Computed values

Calculations on Co on Ti's site in anatase TiO2 (space group I41/amd) (in its lowest form at each charge) with HSE06 (remark: the supercell may bias an open shell's anisotropy; not checked against measurements) yield a lowest diagonal component of the elastic dipole tensor in its principal axes, for charge state -2 and a Fermi level at the valence band edge (positive if it swells the crystal) of 2.4 eV, an intermediate principal value of the elastic dipole tensor (positive = expansive) for charge state -2, Fermi level at the VBM of 10.4 eV and a largest elastic dipole eigenvalue at charge -2, Fermi energy at the valence-band maximum (positive if the lattice expands) of 10.4 eV.
Calculations on B on Si's site next to a vacancy of O in α-quartz SiO2 (space group P3221) (in its lowest form at each charge) with DD-r2SCAN (remark: not checked against measurements) yield a lowest diagonal component of the elastic dipole tensor in its principal axes, for charge state +1 and a Fermi level at the valence band edge (positive if it swells the crystal) of -7.4 eV, an intermediate principal value of the elastic dipole tensor (positive = expansive) for charge state +1, Fermi level at the VBM of -3.1 eV and a largest elastic dipole eigenvalue at charge +1, Fermi energy at the valence-band maximum (positive if the lattice expands) of 3.8 eV.
With DD-r2SCAN, we obtain for the V$_\text{O}$–N$_\text{O}$ complex in monoclinic HfO$_{2}$ (lowest formation energy configuration for each q) (remark: not checked against measurements) a lowest diagonal component of the elastic dipole tensor in its principal axes, for charge state +1 and a Fermi level at the valence band edge (positive if it swells the crystal) of -3.2 eV, an intermediate principal value of the elastic dipole tensor (positive = expansive) for charge state +1, Fermi level at the VBM of 2.4 eV and a largest elastic dipole eigenvalue at charge +1, Fermi energy at the valence-band maximum (positive if the lattice expands) of 3.7 eV.
With RPBE, we obtain for a monovacancy complexed with a substitutional vanadium impurity in Al (lowest-energy state along the hop path) (remark: the same calculation in PBEsol missed its lab check) an algebraically smallest eigenvalue of P$_{ij}$, the elastic dipole tensor (positive if the crystal expands) of -5.9 eV, a P$_{2}$, elastic dipole tensor eigenvalue with P$_{1}$ ≤ P$_{2}$ ≤ P$_{3}$ (positive for expansion) of -5.3 eV and a largest principal value of the elastic dipole tensor (positive for lattice expansion) of -5.3 eV.